First-principles data

K3Ta2AsO9 (space group P-3m1) by MACE-MPA-0 (machine-learned potential) => G_VRH 116.5 GPa, polycrystalline Young's modulus (Hill) 283.4 GPa, C11 320.5 GPa, C12 87.68 GPa, C13 92.73 GPa, C33 309.9 GPa
IrIn2 (space group Fm-3m) by SevenNet-0 (machine-learned potential) => G_VRH 15.74 GPa, polycrystalline Young's modulus (Hill) 44.64 GPa, C11 107.9 GPa, C12 81.37 GPa, C44 17.64 GPa, ν (Hill average) 0.417
CuY2ScN (space group P4/mmm) by PET-OMAD-S (machine-learned potential) => G_VRH 55.69 GPa, polycrystalline Young's modulus (Hill) 138.6 GPa, C11 158.7 GPa, C12 45.77 GPa, C13 51.34 GPa, C33 205.9 GPa
Mg2PdAuAl (space group C2/c) by MACE-MPA-0 (machine-learned potential) => G_VRH 29.66 GPa, polycrystalline Young's modulus (Hill) 79.32 GPa, highest Gamma-point phonon wavenumber of the calculated cell 344.0 cm^-1, Mg2Pd2Al–Mg2Au2Al mixing energy (Immm endmembers as reference) -18.25 meV per atom, ν (Hill average) 0.337, longitudinal acoustic velocity (polycrystalline average) 4.204 km s⁻¹
NiCuGa (space group Amm2) by PET-OMat-S (machine-learned potential) => G_VRH 44.45 GPa, polycrystalline Young's modulus (Hill) 117.3 GPa, ν (Hill average) 0.320, longitudinal acoustic velocity (polycrystalline average) 4.773 km s⁻¹, transverse sound velocity v_t of the polycrystalline aggregate 2.458 km s⁻¹, Debye temperature derived from elastic moduli 336.5 K
PtAuAg2 (space group R3m) by EAM (force field) => G_VRH 35.22 GPa, polycrystalline Young's modulus (Hill) 97.06 GPa, C11 207.8 GPa, C12 119.3 GPa, C13 94.42 GPa, C33 172.3 GPa
AlVPd2 (space group P4/mmm) by PET-OMAD-S (machine-learned potential) => G_VRH 79.83 GPa, polycrystalline Young's modulus (Hill) 209.3 GPa, C11 273.1 GPa, C12 119.5 GPa, C13 158.2 GPa, C33 244.5 GPa
ZrCoZn (space group Cmcm) by MACE-MPA-0 (machine-learned potential) => G_VRH 58.62 GPa, polycrystalline Young's modulus (Hill) 154.4 GPa, ν (Hill average) 0.317, longitudinal acoustic velocity (polycrystalline average) 5.330 km s⁻¹, transverse sound velocity v_t of the polycrystalline aggregate 2.757 km s⁻¹, Debye temperature derived from elastic moduli 368.8 K